DFT results

When a 2D slab of PtS6SnTi (R3, rhombohedral) (1L) is calculated with r²SCAN+rVV10, the mh* (harmonic average over directions) is 0.509 m0.